{"compound": "Ca2Au4SnGe3", "space_group": "P-4m2", "method": "r2SCAN", "calcium 3d density of states at the Fermi energy per eV per calcium atom": 0.25, "gold 5d density of states at the Fermi energy per eV per gold atom": 0.12, "tin 5s density of states at the Fermi energy per eV per tin atom": 0.080, "tin 5p density of states at the Fermi energy per eV per tin atom": 0.39, "germanium 4s density of states at the Fermi energy per eV per germanium atom": 0.059, "germanium 4p density of states at the Fermi energy per eV per germanium atom": 0.48}
{"compound": "BaMgAg", "space_group": "P-62m", "method": "r2SCAN", "barium 5d density of states at the Fermi energy per eV per barium atom": 1.35, "silver 4d density of states at the Fermi energy per eV per silver atom": 0.033}
{"compound": "Ni3Zn2Al8", "space_group": "Cmmm", "method": "r2SCAN", "nickel 3d density of states at the Fermi energy per eV per nickel atom": 0.34, "zinc 3d density of states at the Fermi energy per eV per zinc atom": 0.010, "aluminum 3p density of states at the Fermi energy per eV per aluminum atom": 0.25}
{"compound": "SrAu6Al3", "space_group": "P1", "method": "r2SCAN", "strontium 4d density of states at the Fermi energy per eV per strontium atom": 0.35, "gold 5d density of states at the Fermi energy per eV per gold atom": 0.066, "aluminum 3p density of states at the Fermi energy per eV per aluminum atom": 0.40}